{"compound": "one W atom on free-standing monolayer 1H-NbS2 with one S vacancy in the upper face", "method": "rev-vdW-DF2", "remark": "the same calculation in r2SCAN+rVV10 missed its lab check", "energy of the transition state for crossing the sheet, with the free atom as zero [eV]": -5.12, "energy relative to bulk W at the transition state for passing through [eV]": 3.62, "saddle-point energy for permeation through the sheet, relative to an adatom on the pristine sheet [eV]": 2.27}
{"compound": "one Sc atom on free-standing monolayer 1H-MoSe2 with a vacancy of one Mo and all its six Se neighbours", "method": "rev-vdW-DF2 on r2SCAN+rVV10 geometries", "remark": "the same calculation in r2SCAN+rVV10 missed its lab check; may not be converged; includes a lasting relaxation of the sheet; the empty opening is metastable", "energy of the transition state for crossing the sheet, with the free atom as zero [eV]": -6.70, "saddle-point energy for permeation through the sheet, relative to an adatom on the pristine sheet [eV]": -4.82}